amorphous phase of InGaZnO4 (270 K/ps quench), Zn atom (bonded to 4 O; to 5 O without the defect; 3.71 Å from the defect) at an O vacancy holding one H (charge +1; as H on metal; the missing O was bonded to 1 In, 1 Ga and 2 Zn; nearest metals Ga at 1.9 Å, In at 2.2 Å, Zn at 2.3 Å, Zn at 2.5 Å and Zn at 3.6 Å) / r2SCAN meta-GGA (remark: not checked against measurements; a learned potential made the glass; includes a lasting rearrangement of the glass; without the cell's charged background, about 0.2 eV higher per unit of positive charge; with the core hole its sign may differ) / initial-state Zn 1s binding-energy shift (relative to its element's mean in the defect-free film) 0.36 eV / initial-state Zn 1s binding-energy shift (relative to the same atom without the defect) 0.09 eV